Simulation summary

NaCoIrO4 [P4122]
functional: r²SCAN
maximum local spin moment: 2.680 μ_B